{"compound": "a single Cu adatom on Cu(100) with In in a quarter of its top layer", "method": "RPBE", "remark": "not checked against measurements; the adatom is metastable, as it's lower once it enters or rearranges the surface; the added element's arrangement is assumed", "hopping diffusion barrier in the easiest direction [eV]": 0.424, "barrier for exchange with a surface atom [eV]": 0.241}
{"compound": "one Mo adatom on Mo(110) with substitutional Cr at x = 0.25 in the first atomic layer", "method": "RPBE", "remark": "not checked against measurements; the added element's arrangement is assumed", "hopping diffusion barrier in the easiest direction [eV]": 0.960, "barrier for exchange with a surface atom [eV]": 1.833}
{"compound": "single Mo adatom on the Ru(0001) surface whose outermost layer is one-quarter Zn", "method": "r2SCAN+rVV10", "remark": "not checked against measurements; the slab's magnetism may be an artefact; the added element's arrangement is assumed", "hopping diffusion barrier in the easiest direction [eV]": 1.640}
{"compound": "one W adatom on W(110) with substitutional Ni at x = 0.25 in the first atomic layer", "method": "RPBE", "remark": "not checked against measurements; the added element's arrangement is assumed", "hopping diffusion barrier in the easiest direction [eV]": 1.347, "barrier for exchange with a surface atom [eV]": 1.367}